Simulation summary

Li₂TaOsS₆ (space group R3, no. 146)
functional: GGA-PBE
remark: doubtful: the k-mesh, or the interpolation on it, may be too coarse
Fermi-level density of states: 0.737 states/eV per atom

Bi₂RuFeO₆ (space group R3, no. 146), +3% (0001) biaxial strain
functional: GGA-PBE
Fermi-level density of states: 0.548 states/eV per atom
spin polarization near the Fermi level: 45.85 %
maximum site-projected spin moment: 3.456 Bohr magnetons

Pb₂NbZrO₆ (space group P4/mmm, no. 123)
functional: GGA-PBE
Fermi-level density of states: 0.392 states/eV per atom

Ti₂CGe MAX phase, -2.25% uniaxial deformation along [0001], cell otherwise fixed
functional: GGA-PBE
remark: doubtful
Fermi-level density of states: 0.390 states/eV per atom

tantalum carbide (space group Fm-3m, no. 225), constrained to the ZrC lattice
functional: DFT-LDA
Fermi-level density of states: 0.367 states/eV per atom
mean carrier speed at the Fermi energy: 8.748 10⁵ m/s

TiMoS2Se2 (space group P3m1)
functional: LDA+SOC
Fermi-level density of states: 0.235 states/eV per atom

manganese telluride (space group P6₃/mmc, no. 194)
functional: revPBE
remark: doubtful: it relaxed to a cell whose proportions differ from the given one's by over 8%
Fermi-level density of states: 0.557 states/eV per atom
mean carrier speed at the Fermi energy: 4.830 10⁵ m/s
spin polarization near the Fermi level: 25.08 %
maximum site-projected spin moment: 3.947 Bohr magnetons
expt.: MnTe (NiAs type, P63/mmc): ordered moment 5 μB (for Mn)

θ-TaN (space group P-6m2)
functional: AM05
Fermi-level density of states: 0.034 states/eV per atom

L12 Ni3Fe (space group Pm-3m), -1.5% biaxial strain in the (001) plane
functional: GGA-PBE
Fermi-level density of states: 0.792 states/eV per atom
mean carrier speed at the Fermi energy: 3.062 10⁵ m/s
spin polarization near the Fermi level: -62.38 %
maximum site-projected spin moment: 2.883 Bohr magnetons
strain energy E_s: 4.579 meV per atom
average in-plane stress (tensile positive): -4.323 GPa
expt.: unstrained Ni3Fe (Pm-3m): ordered moment 3 μB (for Fe, ordered alloy, approximate value, neutron scattering)

VN (space group P4/nmm)
functional: GGA-PBE
Fermi-level density of states: 0.779 states/eV per atom
mean carrier speed at the Fermi energy: 4.476 10⁵ m/s

ReSTe (space group R3m)
functional: PBE+D3(BJ)
Fermi-level density of states: 0.915 states/eV per atom
mean carrier speed at the Fermi energy: 2.922 10⁵ m/s

VFe₂ (space group P-3m1, no. 164)
functional: GGA-PBE
Fermi-level density of states: 1.342 states/eV per atom
mean carrier speed at the Fermi energy: 2.717 10⁵ m/s
spin polarization near the Fermi level: 12.41 %
maximum site-projected spin moment: 0.996 Bohr magnetons

HfSnS₂Se₂ (space group P2/m, no. 10), -0.5% (100) biaxial strain
functional: PBE+D3(BJ)
Fermi-level density of states: 0.147 states/eV per atom
strain energy E_s: 0.463 meV per atom
average in-plane stress (tensile positive): -0.625 GPa

FePdAgIn (space group F-43m, no. 216), P = 8 GPa
functional: GGA-PBE
Fermi-level density of states: 0.635 states/eV per atom
mean carrier speed at the Fermi energy: 4.196 10⁵ m/s
spin polarization near the Fermi level: -52.04 %
maximum site-projected spin moment: 2.933 Bohr magnetons

molybdenum trisulfide (space group Pm-3m, no. 221)
functional: r2SCAN meta-GGA
Fermi-level density of states: 0.689 states/eV per atom
mean carrier speed at the Fermi energy: 5.476 10⁵ m/s

RhCuAl (space group P3m1, no. 156)
functional: GGA-PBE
Fermi-level density of states: 0.474 states/eV per atom
mean carrier speed at the Fermi energy: 5.378 10⁵ m/s

SnCuO₂ (space group P4mm, no. 99)
functional: PBE+D3(BJ)
remark: doubtful
Fermi-level density of states: 0.471 states/eV per atom

CdI2-type platinum diselenide
functional: DFT-LDA
Fermi-level density of states: 0.268 states/eV per atom
mean carrier speed at the Fermi energy: 4.259 10⁵ m/s

Mn₃Ni₃AsP₂ (space group P-62m, no. 189)
functional: r2SCAN meta-GGA
remark: not the ground state
Fermi-level density of states: 0.529 states/eV per atom
spin polarization near the Fermi level: 5.80 %
maximum site-projected spin moment: 3.449 Bohr magnetons

Ni₂Ag₃Cu₂Ga (space group Pmmm, no. 47), -1% (001) biaxial strain
functional: vdW-DF-cx
Fermi-level density of states: 0.306 states/eV per atom

Au₇Ag (space group Pmmm, no. 47)
functional: PBE+D3(BJ)+SOC
Fermi-level density of states: 0.313 states/eV per atom

CuZnO₂ (space group P3m1, no. 156)
functional: GGA-PBE
Fermi-level density of states: 0.631 states/eV per atom
mean carrier speed at the Fermi energy: 2.275 10⁵ m/s

EuZrC₄ (space group C2/m, no. 12)
functional: PBE+U
Fermi-level density of states: 0.264 states/eV per atom
spin polarization near the Fermi level: 11.78 %
maximum site-projected spin moment: 6.571 Bohr magnetons

vanadium diselenide (space group P-3m1, no. 164), constrained to the HfSe₂ lattice
functional: DFT-LDA
Fermi-level density of states: 0.690 states/eV per atom
mean carrier speed at the Fermi energy: 1.494 10⁵ m/s
spin polarization near the Fermi level: 78.97 %
maximum site-projected spin moment: 1.151 Bohr magnetons

copper (space group Fm-3m, no. 225)
functional: WC
Fermi-level density of states: 0.312 states/eV per atom
mean carrier speed at the Fermi energy: 10.75 10⁵ m/s

α-MoSi2 (space group I4/mmm)
functional: revPBE
Fermi-level density of states: 0.083 states/eV per atom
relative energy E_rel (reference: P6222 structure): -26.57 meV per atom

TaZrSi₂ (space group R-3m, no. 166), +1% (0001) biaxial strain
functional: r2SCAN meta-GGA
Fermi-level density of states: 0.550 states/eV per atom
strain energy E_s: 1.767 meV per atom
average in-plane stress (tensile positive): 1.591 GPa

Mn (space group Fm-3m), started as fcc
functional: GGA-PBE
Fermi-level density of states: 1.535 states/eV per atom
mean carrier speed at the Fermi energy: 3.970 10⁵ m/s

TaMoCN (space group Cm, no. 8)
functional: rVV10
Fermi-level density of states: 0.134 states/eV per atom

TaGeSi (space group I4mm, no. 107), constrained to the WGeSi lattice
functional: GGA-PBE
Fermi-level density of states: 0.266 states/eV per atom
mean carrier speed at the Fermi energy: 8.206 10⁵ m/s

MgAu₃ (space group P6₃/mmc, no. 194)
functional: GGA-PBE
remark: doubtful
Fermi-level density of states: 0.246 states/eV per atom

CuFe₇C₂ (space group P4/mmm, no. 123)
functional: GGA-PBE
Fermi-level density of states: 0.507 states/eV per atom
spin polarization near the Fermi level: -29.16 %
maximum site-projected spin moment: 2.914 Bohr magnetons